Calculations on the reaction Ti(NH3)(Cp)* → Ti(NH2)(Cp)* + H* on N/Ti-terminated TiN(100) with optB88-vdW//rev-vdW-DF2 (remark: the same calculation in rev-vdW-DF2 missed its lab check) yield an activation barrier from the adsorbed reactant of 0.40 eV.
With r²SCAN, we obtain for an O vacancy near the interface of amorphous SiO2 on amorphous InGaZnO4 (model 2) (0.5 Å into the amorphous SiO2 from interface 2, total charge +1, reaction: H in the O vacancy → the vacancy + H on a nearby anion) (remark: one path at one site in one model; the products have a lower arrangement; the end differs between HSE06 and r2SCAN; only H's modes are counted, with one too many at the saddle; not checked against measurements) a zero-point correction to the forward barrier (with hydrogen) of -0.027 eV, a zero-point correction to the forward barrier (with deuterium) of -0.019 eV, a zero-point correction to the reverse barrier (with hydrogen) of -0.090 eV, a zero-point correction to the reverse barrier (with deuterium) of -0.064 eV, a zero-point correction to the reaction energy (with hydrogen) of 0.063 eV and a zero-point correction to the reaction energy (with deuterium) of 0.045 eV.
Calculations on the reaction butanal → butanal* (bound by its C and its O) on non-crystalline TiO₂ with 4.1 surface OH groups per square nanometer (1.46 nm² supercell) with ωB97M-V//r2SCAN+rVV10 (remark: r2SCAN+rVV10 missed its lab check on barriers; one patch of a glass that a learned potential made) yield an activation barrier (from the adsorbed state) of 0.57 eV and a transition-state energy (relative to the separated reactants) of -0.67 eV.
Calculations on Ruddlesden-Popper Ca3Ti2O7 ((001) film at 0% biaxial strain, space group Cmc21) with HSE06 on r2SCAN+rVV10 geometries (remark: not checked against measurements) yield a computed band gap of 4.10 eV.
With r2SCAN-D4//ωB97X-D3(BJ), we obtain for the gas-phase formation of Ta(CH₃O)Br₄ and HBr from TaBr₅ and CH₃OH by protonolysis (remark: the same calculation in ωB97M-V missed its lab check on activation energies) an activation enthalpy at 298 K (from separated reactants, singlet path) of -18.4 kJ/mol.
Calculations on the [Hg(H₂O)₆]²⁺ complex in water (octahedral, S = 0) with B3LYP-D4/C-PCM with no outer waters yield a highest harmonic wavenumber of 3818 cm-1.
Calculations on the etch step HF(g) → F (on 1 Pt) + H (on 1 Pt) (HF breaking its H-F bond) on pristine Pt(111) surface (1.07 nm² surface cell) with r2SCAN+rVV10 (remark: not checked against measurements; its electronic state is in doubt) yield an activation barrier (from the adsorbed state) of 0.74 eV, a transition-state energy (relative to the separated reactants) of 0.50 eV, a reverse barrier of 0.34 eV and an overall barrier (largest rise from any state to a later one) of 0.74 eV.
With transition-state theory on HSE06-D3(BJ)//r2SCAN+rVV10, we obtain for the reaction O-H* + WF6 → O-WF5* + HF on non-crystalline Al₂O₃ with 7.2 surface OH groups per square nanometer (A = 1.11 nm², P = 10 Pa) (remark: r2SCAN+rVV10 missed its lab check on sticking probabilities; a higher saddle may lie on the way; includes a surface proton's move; one patch of a glass that a learned potential made; other bonds change too; the slab has a lower form) a Arrhenius activation energy of the reaction from the adsorbed state (250 °C) of 1.12 eV and a log10 of the rate constant of the reaction from the adsorbed state in s⁻¹ (250 °C) of 3.2.
With HSE, we obtain for Nb₃Au₂ (I4/mmm, #139) (r2SCAN-relaxed structure) a mean Fermi velocity of 5.01 ×10⁵ m/s.
Calculations on interstitial Zr in m-ZrO₂ (charge +1, spin 1/2, about C1 symmetry, nucleus: Zr with 7 O at 2.13 to 2.29 Å and 1 Zr at 2.76 Å, 2.76 Å from the atom with the most spin) with DD-PBE0 on HSE06 geometries yield a net spin on the atom (in its Voronoi cell) of 0.286 electrons.
With DD-RSH-CAM, we obtain for a C dopant on a Zn site in Zn₂SnO₄ (P4₁22, #91) (Wyckoff 4a site, 6-fold coordinated by O, mean neighbour distance 2.13 Å) a distance from the C atom to its nearest neighbour, O (charge +2) of 1.27 Å and a displacement of the C atom from the lattice site (charge +2) of 1.01 Å.
Calculations on a free-standing 1.46 nm thick (100) film of PtAl (P2₁3, #198) (12 atomic planes, Al/Pt-terminated top and bottom, each cut 0.92 Å above the next Al/Pt plane, 300 K, J ∥ lower-σ in-plane <100> axis) with r²SCAN (remark: not checked against measurements) yield a ballistic conductance per width of 4.60 G₀/nm, a ballistic conductance per cross-sectional area of 0.243 ×10¹⁵ S/m², a ratio to the bulk's ballistic conductance per area of 1.20 and a ratio to the bulk's conductivity (at the same constant relaxation time) of 1.22.